{"formula": "acetic acid attack in water that cleaves the In–O bond of an In(OH)₂(H₂O)-OIn(OH)₂(H₂O) cluster used to model In₂O₃", "case": "3 extra explicit H2O, [etchant] = 1 M, incoming ligand coordinates to the metal first", "xc": "r2SCAN-D4/SMD//B3LYP-D4", "remark": "this method missed its lab check; includes the metal's uptake of water; the metal may hold too few waters; forms with a further bridge, which can be much lower, were left out", "ΔG_RC relative to isolated reactants (T = 25 °C) [kJ/mol]": -83.1, "activation free energy from the separated reactants to the first transition state (In–O bond formation) at 25 °C [kJ/mol]": -65.2, "ΔG(INT1) at 25 °C relative to separated reactants (scissile bond intact, incoming non-water ligand coordinated to the metal) [kJ/mol]": -101.7, "Gibbs energy at 25 °C of the second transition state, where the indium–oxygen bond forms, referenced to infinitely separated reactants [kJ/mol]": -83.2, "free energy of intermediate 2, with the bond unbroken and a new non-aqua ligand on the metal centre, relative to the isolated reactants at 25 °C [kJ/mol]": -112.4, "free energy of the third transition state (In-O bond breaking) with respect to the isolated reactants at 25 °C [kJ/mol]": -72.1}
{"formula": "reaction in water of the H₂PO₄⁻ anion with the silicon nitride model compound Si(NHSiH₃)(NH₂)₂-NHSiH₃ to break the Si–N bond", "case": "associative pathway, 3 additional explicit waters, etchant concentration 1 mol/L", "xc": "ωB97M-V/SMD//B3LYP-D4", "remark": "this method missed its lab check", "ΔG_RC relative to isolated reactants (T = 25 °C) [kJ/mol]": 11.2, "activation free energy from the separated reactants to the first transition state (Si–O bond formation) at 25 °C [kJ/mol]": 32.6, "ΔG of the first intermediate (adduct) vs. separated reactants at 25 °C [kJ/mol]": -21.2, "Gibbs free energy change from the isolated reactants to the second transition state (hydrogen transfer) at 25 °C [kJ/mol]": 0.6, "Gibbs energy ΔG of the 2nd intermediate (addition complex) relative to the infinitely separated reactants at 25 °C [kJ/mol]": -0.8, "Gibbs energy ΔG at 25 °C of the third intermediate (an adduct) referenced to infinitely separated reactants [kJ/mol]": -0.2}
{"formula": "Si–Ge bond cleavage in Si(GeH₃)₃-GeH₃ (a cluster model of SiGe) by NH₂O⁻ in aqueous solution", "case": "associative pathway, 3 additional explicit waters, etchant concentration 1 mol/L", "xc": "PBE0-D3(BJ)/SMD//B3LYP-D4", "remark": "this method missed its lab check", "ΔG_RC relative to isolated reactants (T = 25 °C) [kJ/mol]": 25.6, "activation free energy from the separated reactants to the first transition state (Si–O bond formation) at 25 °C [kJ/mol]": 41.7, "ΔG of the first intermediate (adduct) vs. separated reactants at 25 °C [kJ/mol]": 17.4, "free energy of intermediate 2, with the bond cleaved and a new group on the centre, relative to the isolated reactants at 25 °C [kJ/mol]": 45.5, "ΔG(TS3, H transfer) vs. separated reactants at 25 °C [kJ/mol]": 82.6, "free energy of the product complex with respect to the isolated reactants at 25 °C [kJ/mol]": -8.2}
{"formula": "the aqueous cleavage of the Ga-O bond of GaF2(H2O)-OGa(OH)2(H2O) (a cluster model of Ga2O3) by F⁻", "case": "3 further explicit waters, etchant at 1 mol/L, a path on which the metal first binds the new group", "xc": "ωB97M-V/C-PCM//B3LYP-D4", "remark": "this method missed its lab check; includes the metal's uptake of water; the metal may hold too few waters; forms with a further bridge, which can be much lower, were left out", "ΔG_RC relative to isolated reactants (T = 25 °C) [kJ/mol]": -49.3, "free energy at 25 °C of the intermediate with the bond unbroken and a new non-aqua ligand on the metal centre, relative to the isolated reactants [kJ/mol]": -61.3, "free energy of the product complex with respect to the isolated reactants at 25 °C [kJ/mol]": -55.7}
{"formula": "the aqueous oxidation of the Ga-P bond of Ga(OH)2(H2O)-PH2 (a cluster model of GaP) by H2O2", "case": "2 further explicit waters, etchant at 1 mol/L, multistep oxidation", "xc": "ωB97M-V/SMD//B3LYP-D4", "remark": "this method missed its lab check; includes the metal's uptake of water; the metal may hold too few waters", "ΔG_RC relative to isolated reactants (T = 25 °C) [kJ/mol]": -2.8, "Gibbs free energy of the first transition state (Ga-O bond formation and 2 H transfers) relative to the separated reactants at 25 °C [kJ/mol]": 45.8, "ΔG(INT1) at 25 °C relative to separated reactants (scissile bond intact, incoming non-water ligand coordinated to the metal) [kJ/mol]": 3.1, "relative Gibbs energy of TS2 (2 H transfers, 25 °C, separated reactants = 0) [kJ/mol]": 71.4, "free energy of intermediate 2, with the bond unbroken and a new non-aqua ligand on the metal centre, relative to the isolated reactants at 25 °C [kJ/mol]": 18.8, "free energy of the product complex with respect to the isolated reactants at 25 °C [kJ/mol]": -344.7}
{"formula": "oxidation of the Si-Si bond of SiH(OH)-Si by H₂O₂ with HCl in water, on an edge of a ten-atom silicon cage capped with H as on a (100) face (cluster model)", "case": "3 extra explicit H2O, preassociated etchant at 1 mol/L, multistep oxidation", "xc": "r2SCAN-D4/SMD//B3LYP-D4", "remark": "this method missed its lab check", "ΔG_RC relative to isolated reactants (T = 25 °C) [kJ/mol]": 14.9, "Gibbs free energy of the intermediate (adduct) relative to the separated reactants at 25 °C [kJ/mol]": 52.5, "ΔG(TS2) vs. separated reactants (Si–O forming, Si–Si and O–O breaking, 2 H transfers, 25 °C) [kJ/mol]": 74.5, "free energy of the product complex with respect to the isolated reactants at 25 °C [kJ/mol]": -487.2}
{"formula": "aqueous WO₂(OH)-OWO₂OH + HF reaction (W–O cleavage, WO₃ cluster model)", "case": "6 extra explicit H2O, [etchant] = 1 M, incoming ligand coordinates to the metal first", "xc": "PBE0-D3(BJ)/SMD//B3LYP-D4", "remark": "this method missed its lab check; includes the metal's uptake of water; the metal may hold too few waters; forms with a further bridge, which can be much lower, were left out", "ΔG_RC relative to isolated reactants (T = 25 °C) [kJ/mol]": -38.2, "Gibbs free energy difference ΔG at 25 °C of transition state 1 (W-F formation accompanied by H transfer) with respect to the sum of the isolated reactants [kJ/mol]": -19.8, "ΔG(INT1) at 25 °C relative to separated reactants (scissile bond intact, incoming non-water ligand coordinated to the metal) [kJ/mol]": -64.4, "Gibbs free energy change from the isolated reactants to the second transition state (hydrogen transfer) at 25 °C [kJ/mol]": -25.2, "free energy of intermediate 2, with the bond unbroken and a new non-aqua ligand on the metal centre, relative to the isolated reactants at 25 °C [kJ/mol]": -38.6, "free energy of the third transition state (W-O bond breaking) with respect to the isolated reactants at 25 °C [kJ/mol]": -12.2}
{"formula": "aqueous oxidation of the Si-Ge bond of Si(OH)-Ge at a corner of a ten-atom cage cut from silicon and capped with H, as on a (111) face, with Si elsewhere (a cluster model of SiGe) by H2O2", "case": "stepwise oxidative pathway, 1 M etchant, 3 added explicit waters", "xc": "ωB97M-V/C-PCM//B3LYP-D4", "remark": "this method missed its lab check", "ΔG_RC relative to isolated reactants (T = 25 °C) [kJ/mol]": 28.2, "ΔG of the first intermediate (adduct) vs. separated reactants at 25 °C [kJ/mol]": 80.7, "Gibbs free energy change from the isolated reactants to the second transition state (hydrogen transfer) at 25 °C [kJ/mol]": 89.5, "Gibbs energy ΔG of the 2nd intermediate (addition complex) relative to the infinitely separated reactants at 25 °C [kJ/mol]": 69.7, "Gibbs energy of the third transition state relative to the separated reactants (Ge-O forms, Si-Ge breaks, O-O breaks and 3 H transfers, 25 °C) [kJ/mol]": 89.9, "free energy of the product complex with respect to the isolated reactants at 25 °C [kJ/mol]": -413.5}
{"formula": "Si nitride Si-N scission by HF (Si(OH)₃-NH₂ cluster, aqueous phase)", "case": "associative pathway, 2 additional explicit waters, etchant concentration 1 mol/L", "xc": "ωB97M-V/SMD//B3LYP-D4", "remark": "this method missed its lab check", "ΔG_RC relative to isolated reactants (T = 25 °C) [kJ/mol]": 3.5, "activation free energy from the separated reactants to the first transition state (Si–F bond formation) at 25 °C [kJ/mol]": 18.8, "Gibbs free energy of the intermediate (adduct) relative to the separated reactants at 25 °C [kJ/mol]": -47.8, "Gibbs free energy of TS2 (Si–N bond cleavage) relative to the separated reactants at 25 °C [kJ/mol]": -25.9, "free energy of the product complex with respect to the isolated reactants at 25 °C [kJ/mol]": -50.3}
{"formula": "aqueous cleavage of the Zn-O bond of Zn(OH)(H2O)2-OSn(OH)3 (a cluster model of an oxide of In, Ga, Zn or Sn, such as IGZO or ITO) by H2O2 (keeping its O-O bond)", "case": "3 extra explicit H2O, [etchant] = 1 M, incoming ligand coordinates to the metal first", "xc": "LC-ωPBE-D3(BJ)/SMD//B3LYP-D4", "remark": "this method missed its lab check; includes the metal's uptake of water; the metal may hold too few waters; forms with a further bridge, which can be much lower, were left out", "ΔG_RC relative to isolated reactants (T = 25 °C) [kJ/mol]": -97.4, "activation free energy from the separated reactants to the first transition state (Zn–O bond formation) at 25 °C [kJ/mol]": -81.1, "ΔG(INT1) at 25 °C relative to separated reactants (scissile bond intact, incoming non-water ligand coordinated to the metal) [kJ/mol]": -83.1, "free energy of intermediate 2, with the bond unbroken and a new non-aqua ligand on the metal centre, relative to the isolated reactants at 25 °C [kJ/mol]": -86.0, "free energy of the third transition state (Zn-O bond breaking) with respect to the isolated reactants at 25 °C [kJ/mol]": -55.6, "free energy of the product complex with respect to the isolated reactants at 25 °C [kJ/mol]": -68.0}
{"formula": "the aqueous cleavage of the Ge-Si bond of GeH(SiH3)(OH)-SiH3 (a cluster model of SiGe) by NH2O⁻", "case": "3 further explicit waters, etchant at 1 mol/L, direct path with no adduct", "xc": "r2SCAN-D4/SMD//B3LYP-D4", "remark": "this method missed its lab check", "ΔG_RC relative to isolated reactants (T = 25 °C) [kJ/mol]": -2.5, "ΔG(separated reactants → intermediate) at 25 °C, with the bond cleaved and a new substituent on the central atom [kJ/mol]": 72.3, "Gibbs free energy change from the isolated reactants to the second transition state (hydrogen transfer) at 25 °C [kJ/mol]": 72.6, "free energy of the product complex with respect to the isolated reactants at 25 °C [kJ/mol]": -6.2}
{"formula": "Ge–Si bond-breaking reaction in the etching of SiGe by aqueous HF₂⁻ with NH₄⁺, modeled by the GeH(SiH₃)(OH)-SiH₃ cluster", "case": "direct reaction with 1 M pre-associated etchant without forming an adduct, 3 extra explicit solvent waters", "xc": "ωB97M-V/SMD//B3LYP-D4", "remark": "this method missed its lab check", "ΔG_RC relative to isolated reactants (T = 25 °C) [kJ/mol]": 25.7, "ΔG(TS) vs. isolated reactants at 25 °C (Ge–F formation, Ge–Si scission, 2 H transfers) [kJ/mol]": 143.9, "free energy of the product complex with respect to the isolated reactants at 25 °C [kJ/mol]": -16.9}
{"formula": "Si–O bond cleavage by aqueous H₂PO₄⁻ in the low-k organosilicate cluster model Si(CH₃)(OH)₂-OSi(OH)₃", "case": "associative pathway, 3 additional explicit waters, etchant concentration 1 mol/L", "xc": "PBE0-D3(BJ)/SMD//B3LYP-D4", "remark": "this method missed its lab check", "ΔG_RC relative to isolated reactants (T = 25 °C) [kJ/mol]": -20.7, "activation free energy from the separated reactants to the first transition state (Si–O bond formation) at 25 °C [kJ/mol]": 52.8, "Gibbs free energy of the intermediate (adduct) relative to the separated reactants at 25 °C [kJ/mol]": 49.5, "G(TS2) − G(separated reactants) for Si–O bond breaking with H transfer at 25 °C [kJ/mol]": 65.8, "free energy of the product complex with respect to the isolated reactants at 25 °C [kJ/mol]": -11.3}
{"formula": "the aqueous cleavage of the Si-N bond of SiF3-NHCH3 (a cluster model of SiCN) by HF", "case": "3 further explicit waters, etchant at 1 mol/L, associative path", "xc": "r2SCAN-D4/SMD//B3LYP-D4", "remark": "this method missed its lab check", "ΔG_RC relative to isolated reactants (T = 25 °C) [kJ/mol]": 24.4, "Gibbs free energy of the first transition state (Si-F bond formation and 2 H transfers) relative to the separated reactants at 25 °C [kJ/mol]": 25.2, "ΔG of the first intermediate (adduct) vs. separated reactants at 25 °C [kJ/mol]": -8.9, "Gibbs energy ΔG of the 2nd intermediate (addition complex) relative to the infinitely separated reactants at 25 °C [kJ/mol]": -66.2, "ΔG‡ for Si-O bond formation via TS3 measured from the separated reactants at 25 °C [kJ/mol]": -51.8, "Gibbs energy ΔG at 25 °C of the third intermediate (an adduct) referenced to infinitely separated reactants [kJ/mol]": -89.9}
{"formula": "aqueous oxidation of the Ge-H bond of GeH(SiH₃)₂-H (a SiGe cluster model) by H₂O₂ with F⁻", "case": "microsolvated by 3 additional waters, 1 M etchant with its components preassociated, oxidation in a single step", "xc": "ωB97M-V/C-PCM//B3LYP-D4", "remark": "this method missed its lab check", "ΔG_RC relative to isolated reactants (T = 25 °C) [kJ/mol]": 34.9, "free energy of the product complex with respect to the isolated reactants at 25 °C [kJ/mol]": -321.4}
{"formula": "water attack on cluster-modeled ZrO₂ (ZrF₃-OZr(OH)₃) with Zr-O bond rupture in aqueous solution", "case": "hydrolysis in pure H₂O, 3 explicit waters in addition to the reactants", "xc": "ωB97M-V/SMD//B3LYP-D4", "remark": "this method missed its lab check; includes the metal's uptake of water; the metal may hold too few waters; forms with a further bridge, which can be much lower, were left out", "ΔG_RC relative to isolated reactants (T = 25 °C) [kJ/mol]": -113.2, "transition-state Gibbs energy with respect to the separated reactants (Zr–O scission, 25 °C) [kJ/mol]": -62.6}